Simulation summary

InAl₂As₃ (space group I4̄m2, tetragonal) by r²SCAN → elastic constant C33 103.4 GPa, elastic constant C44 50.06 GPa, Poisson's ratio (Hill average) 0.266, Vickers hardness (empirical estimate) 5.861 GPa, longitudinal speed of sound in a polycrystal 5.241 km/s, transverse speed of sound in a polycrystal 2.960 km/s
CuAl2-type Ta₂Ni by GGA-PBEsol → elastic constant C33 398.1 GPa, elastic constant C44 91.86 GPa, Poisson's ratio (Hill average) 0.334, longitudinal speed of sound in a polycrystal 4.786 km/s, transverse speed of sound in a polycrystal 2.391 km/s, elastic Debye temperature 322.3 K
Ba₂CaBi₂ (space group P3̄m1, trigonal) by r²SCAN → elastic constant C33 41.77 GPa, elastic constant C44 14.61 GPa, highest zone-centre vibration of the computed cell 125.8 cm⁻¹, energy of mixing from Ba3Bi2 and Ca3Bi2 in the P-3m1 structure 71.9 meV/atom, Poisson's ratio (Hill average) 0.360, longitudinal speed of sound in a polycrystal 2.571 km/s
PbGeSi₄ (space group P3m1, trigonal) by HSE → elastic constant C33 159.5 GPa, elastic constant C44 43.47 GPa, Poisson's ratio (Hill average) 0.242, longitudinal speed of sound in a polycrystal 5.343 km/s, transverse speed of sound in a polycrystal 3.117 km/s, elastic Debye temperature 360.2 K
KYF4 (space group P4/mmm) by DFT-LDA → elastic constant C33 118.6 GPa, elastic constant C44 29.58 GPa, Poisson's ratio (Hill average) 0.286, longitudinal speed of sound in a polycrystal 5.783 km/s, transverse speed of sound in a polycrystal 3.168 km/s, elastic Debye temperature 435.6 K
RbLiTeBr₆ (space group P312, trigonal) by GGA-PBEsol → elastic constant C33 11.74 GPa, elastic constant C44 5.25 GPa, Poisson's ratio (Hill average) 0.317, longitudinal speed of sound in a polycrystal 2.193 km/s, transverse speed of sound in a polycrystal 1.135 km/s, elastic Debye temperature 114.9 K
CaBi₂SnO₆ (space group R3, rhombohedral) by HSE12 → elastic constant C33 77.50 GPa, elastic constant C44 28.73 GPa, Poisson's ratio (Hill average) 0.271, longitudinal speed of sound in a polycrystal 3.653 km/s, transverse speed of sound in a polycrystal 2.049 km/s, elastic Debye temperature 275.3 K
BaPt₃Cu₂ (space group P6/mmm, hexagonal) by HSE → elastic constant C33 229.6 GPa, elastic constant C44 54.86 GPa, Poisson's ratio (Hill average) 0.294, longitudinal speed of sound in a polycrystal 4.038 km/s, transverse speed of sound in a polycrystal 2.180 km/s, elastic Debye temperature 275.7 K